Simulation summary

Formula, Space group, System, Method, Remark, Result
monoclinic hafnium(IV) oxide, -, "nitrogen–nitrogen defect pair (Nᵢ–Nᵢ), charge 0, atom: N with 1 N at 1.14 Å and 5 Hf at 2.33 to 2.91 Å, part of the defect", HSE06 ΔSCF on r²SCAN geometries, such values missed their lab check, N 1s XPS chemical shift vs. N on the O site (q = -1) 6.05 eV
clean TiN(100) surface, -, "N atom (bonded to 2 C and Si) of intact adsorbed SiH(NMe2)3, coverage = 0.86/nm2", RPBE ΔSCF on r²SCAN+rVV10 geometries, not checked against measurements; the hole is probably overscreened in this small cell, "ΔEB(N 1s) relative to gas-phase 3DMAS (N bound to 2 C and Si), with Φ of the adsorbate-free surface added to the adsorbate's EB -1.67 eV"
clean CoSi₂(111) surface with Si–Co–Si trilayer termination, -, "N atom (bonded to 3 Si of the surface) of adsorbed atomic N, coverage = 0.91/nm2", r²SCAN ΔSCF on r²SCAN+rVV10 geometries, not checked against measurements; a bond of the surface opens, "N 1s CLS relative to N coordinated to 3 H in an isolated NH₃ molecule, with the pre-adsorption surface work function added -3.71 eV; initial-state (IS) shift of the N 1s core-electron binding energy from that of N attached to 3 H in gaseous NH₃, corrected by adding the adsorbate-free surface's work function 1.79 eV; screening contribution to the N 1s binding energy shift with respect to N bound to 3 H in gaseous NH₃, with the work function of the adsorbate-free surface added -5.50 eV"
amorphous HfO2 between TiN(001) electrodes, -, N atom (bonded to 6 Ti at 1.97 to 2.46 Å; 2.1 Å from the defect's centre; 4.0 Å into the electrode from the electrode's outer plane) at interstitial O (3.2 Å into the electrode from the electrode's outer plane) in a stack, r²SCAN ΔSCF, "atoms' shifts narrowly missed their lab check; one small model of the interface; the stack has a lower, rebuilt form", N 1s core-level shift relative to the same atom in the defect-free structure -0.78 eV
β-Si₃N₄(0001) surface with 6.0 NH₂ and 6.0 NH groups per nm², -, "N atom (in Cl4H5HfN3Ta; bonded to 2 H, Ta and Hf) of the adsorbed product of the step Hf-N-H* + TaCl5 → Hf-N-TaCl4* + HCl (earlier: HfCl4 binds at N-H and loses Cl as HCl, then NH3 replaces the grafted group's Cl with NH2, releasing HCl (three times)), coverage = 0.67/nm2", HSE06 ΔSCF on r²SCAN+rVV10 geometries, not checked against measurements; the product may have lower forms, "N 1s XPS peak shift in binding energy, referenced to N with 3 bonded H neighbours in NH₃ vapour -3.74 eV"
GaN capped with Si₃N₄ on its polar surfaces, -, N atom (bonded to 3 Si at 1.64 to 1.80 Å; 2.9 Å from the defect's centre; 4.3 Å into the amorphous Si3N4 from the interface at the Ga face (0001) of GaN) at an N vacancy (charge +1; 5.1 Å into the amorphous Si3N4 from the interface at the Ga face (0001) of GaN) in a stack, HSE06 ΔSCF, atoms' shifts narrowly missed their lab check; one small model of the interface; includes a wider rearrangement of the stack; atoms move off their sites; includes this model's interface dipole; not converged with the cell's size, N 1s CLS vs. the mean BE in the defect-free GaN interior 0.78 eV
"bare Ge(100), with buckled dimers (p(2×2))", -, "N atom (in F2N; bonded to 2 F, and to Ge of the surface) of reacted NF3 (split into F2N (on Ge) and F (on Ge)), coverage 0.78 per nm²", r²SCAN ΔSCF on r²SCAN+rVV10 geometries, "not checked against measurements; other products may be lower; less sure, as electrons probably drifted into a level that the hole pulls down", "N 1s XPS peak shift in binding energy, referenced to N with 3 bonded F neighbours in NF₃ vapour -8.04 eV; N 1s BE shift due to final-state effects, referenced to N with 3 bonded F neighbors in NF₃ vapor -3.91 eV"
uncovered (110) face of tungsten, -, "N atom (in C5H15N2Si; bonded to 2 C and Si) of reacted SiMe2(NMe2)2 (split into C5H15N2Si (on W) and CH3 (on W)), coverage = 0.88/nm2", r²SCAN ΔSCF on r²SCAN+rVV10 geometries, not checked against measurements; other products may be lower, "binding-energy shift ΔEB of the N 1s level from that of N bound to 2 C and Si in gaseous (CH3)2Si[N(CH3)2]2 after addition of the adsorbate-free surface's work function φ -0.46 eV; initial-state part of the N 1s shift (relative to N bonded to 2 C and Si in gaseous SiMe2(NMe2)2, after adding the adsorbate-free surface's work function) 1.49 eV; final-state (screening) part of the N 1s shift (relative to N bonded to 2 C and Si in gaseous SiMe2(NMe2)2, after adding the adsorbate-free surface's work function) -1.95 eV"
α-cristobalite SiO2(101) with 4.9 single silanols per nm², -, "N atom (in C7H13N2Zr; bonded to 2 H and Zr; accepting an H bond from O) of the adsorbed product of the step O-Zr(C5H5)(NMe2)2* + NH3 → O-Zr(C5H5)(NH2)(NMe2)* + HNMe2 (earlier: ZrCp(NMe2)3 binds at O-H and loses NMe2 as HNMe2), coverage 0.61 per nm²", PBEsol ΔSCF on r²SCAN+rVV10 geometries, not checked against measurements; the product may have lower forms, "N 1s XPS peak shift in binding energy, referenced to N with 3 bonded H neighbours in NH₃ vapour -2.10 eV"
uncovered (111) face of rhodium, -, "N atom (bonded to 2 C and Si, and to Rh of the surface; one of 2 alike) of intact adsorbed SiMe2(NMe2)2, coverage = 1.01/nm2", r²SCAN ΔSCF on r²SCAN+rVV10 geometries, not checked against measurements, "binding-energy shift ΔEB of the N 1s level from that of N bound to 2 C and Si in gaseous (CH3)2Si[N(CH3)2]2 after addition of the adsorbate-free surface's work function φ 1.13 eV; initial-state part of the N 1s shift (relative to N bonded to 2 C and Si in gaseous SiMe2(NMe2)2, after adding the adsorbate-free surface's work function) 3.64 eV; final-state (screening) part of the N 1s shift (relative to N bonded to 2 C and Si in gaseous SiMe2(NMe2)2, after adding the adsorbate-free surface's work function) -2.51 eV"
(2×2)-O_fcc/Ir(111) at θ_O = 0.25, -, "N atom (bonded to 2 C and Hf; one of 2 alike) of intact adsorbed Hf(NMe2)4, coverage = 0.98/nm2", PBEsol ΔSCF on r²SCAN+rVV10 geometries, not checked against measurements, N 1s core-electron binding energy shift (ΔCEBE) from N attached to 2 C and one Hf in an isolated Hf(NMe2)4 molecule after adding the work function of the surface without adsorbate 0.22 eV
epitaxial Al₀.₂₅Ga₀.₇₅N constrained to the in-plane lattice of its GaN(0001) substrate, -, N atom (bonded to 1 Al at 1.89 Å and 3 Ga at 1.95 Å; 5.1 Å from the defect's centre; 4.2 Å into the Al0.25Ga0.75N from the interface at the N face (000-1) of GaN) at an N vacancy (charge 0; spin moment 1 μB; 0.9 Å into the GaN from the interface at the N face (000-1) of GaN) in a stack, PBEsol ΔSCF on HSE06 geometries, atoms' shifts narrowly missed their lab check; one small model of the interface; the alloy is an ordered stand-in; the mean of any spin-split line; includes this model's interface dipole, N 1s CLS vs. the mean BE in the defect-free GaN interior -0.09 eV
pristine NiSi(010) in the Pnma setting with b as the smallest lattice parameter, -, "N atom (bonded to N, and to Si and Ni of the surface) of intact adsorbed N2O, coverage = 0.89/nm2", PBEsol ΔSCF on r²SCAN+rVV10 geometries, "not checked against measurements; the thin slab distorts; the surface is metastable, as it has a lower form; at best metastable, as a reacted form is lower; a bond of the surface opens", "change in N 1s binding energy from that of N bonded to N in N₂O vapour, after adding the surface's pre-adsorption work function -5.76 eV"
SiO₂/Si₃N₄ interface model 2, -, N atom (bonded to 3 Si at 1.74 to 1.79 Å; 2.7 Å into the amorphous Si3N4 from the interface) in a stack, HSE06 ΔSCF, atoms' shifts narrowly missed their lab check; one small model of the interface, N 1s XPS peak shift towards higher binding energy from the average position inside the amorphous Si₃N₄ 0.22 eV
2H-moly disulfide, "P6₃/mmc, No. 194", "carbon–nitrogen defect pair (C_S–N_S), 2H polytype, at the measured lattice, charge -1, atom: N with 1 C at 1.58 Å and 3 Mo at 2.04 Å, part of the defect", r²SCAN ΔSCF, such values missed their lab check, "N 1s XPS chemical shift vs. N on the S site (q = -1) 1.25 eV; initial-state component of the N 1s XPS chemical shift, referenced to nitrogen substituting for sulfur in the -1 charge state 0.92 eV; final-state screening term in ΔEB(N 1s) relative to N_S(q = -1) 0.33 eV"
"p(2×1)-O/Mo(110) (0.5 ML, threefold hollow)", -, "N atom (in C3H3N2; bonded to H and 2 C) of reacted imidazole (split into C3H3N2 (on Mo) and H (on Mo)), coverage = 0.89/nm2", PBEsol ΔSCF on r²SCAN+rVV10 geometries, not checked against measurements; other products may be lower, "core-level N 1s binding-energy shift (relative to N bonded to H and 2 C in gaseous imidazole, after adding the adsorbate-free surface's work function) -1.45 eV"